Computed values

Compound  System  Method  Remark  Coating-induced work function change [eV]
pristine (110) facet of Ta  ordered monolayer of the phosphonic acid C6H7O3P (R-PO(OH)2 → RPO3H* + ½ H2, R = phenyl), 4.35 molecules per nm², 2 per cell  r2SCAN+rVV10 on rev-vdW-DF2 geometries  this kind of calculation missed its lab check; such changes were mostly too negative; a ring has leant over, and binds through its carbons; a proton has passed between the heads, so the equation gives their average form  -1.37